Within r²SCAN, Ta3Mo3C [P4/mmm] is found to have an average volume per atom of 14.9 Å^3/atom.

Y8O11 [P212121] (no spin) was studied in r²SCAN, where its E_form equals -3.71 eV per atom.

Pt2ScTi [P21/m] was studied in PET-MAD, harmonic, on a structure that the potential relaxed and DFT didn't, where its lowest Γ-point optical phonon frequency from a machine-learned potential (negative if imaginary) equals 72 1/cm, its MLIP highest zone-center phonon frequency without the non-analytical correction equals 280 1/cm, its lowest phonon frequency at cell-doubling wavevectors from a machine-learning potential (negative if imaginary) equals 46 1/cm, its wavenumber of the largest imaginary mode from a machine-learned force field (written as negative, 0 if absent) equals 0 1/cm, its highest phonon frequency from a machine-learned interatomic potential equals 282 1/cm and its mean phonon frequency ⟨ω⟩ (MLIP) equals 154 1/cm.

Ta9W3Fe14 [R3m] was studied in r²SCAN, where its shear modulus equals 110 GPa and its Young modulus equals 279 GPa.

ScMnSi2 [Pmmn] was studied in r²SCAN, where its bulk modulus K equals 108 GPa.

Within r²SCAN, Mn3Ni8Al5 [Pm-3m] is found to have a net magnetic moment μ of 0.88 μB per atom.

ordered Hg0.5Cd0.5O [P21/c] was studied in r2SCAN+rVV10, where its computed energy gap equals 0.67 eV.

Within r²SCAN, CaSbF [Pmmn] (no spin) is found to have a density of 4.48 g/cc, a crystal binding energy relative to isolated atoms of 4.23 eV per atom and a D(EF) of 0.153 per eV per atom.

Within r²SCAN, CoNiTi2 [Pm-3m] is found to have a bulk modulus K of 162 GPa.

ordered Mg0.4Cd0.6S [Imm2] was studied in the RPA on the volume (on r2SCAN's orbitals), where its RPA equilibrium volume equals 23.89 Å^3/atom.

NbMn2GaC2 [P63/mmc] was studied in r²SCAN, where its maximum atomic magnetic moment μ_max equals 2.13 μ_B, its saturation magnetisation μ_0M_s equals 0.00 T, its magnitude of the spin polarisation of the Fermi-level density of states equals 0.00 % and its energy change from FM to the most stable non-FM ordering equals -26 meV per magnetic atom.

Co2Hf2N5Nb [C2/m] was studied in r²SCAN, where its average volume per atom equals 10.7 Å^3/atom.

Within r²SCAN, ordered In0.5Ga2.5N2 [P-4m2] is found to have an E_form of -0.35 eV per atom.

B2O5Si [C2221] (nonmagnetic calculation) was studied in r2SCAN+rVV10, where its bulk modulus K equals 26 GPa.

Yb [Fm-3m] was studied in r²SCAN, where its density equals 8.18 g/cc, its crystal binding energy relative to isolated atoms equals 2.02 eV per atom and its D(EF) equals 0.754 per eV per atom. Experiment gives Yb (Fm-3m) a density of 6.98 g/cm³ (fcc) and a cohesive energy of 36.5 kcal/mol, or 1.58 eV per atom (heat of vaporization at 298 K).

Within r²SCAN, AlH6Ir [P312] is found to have an average volume per atom of 10.3 Å^3/atom.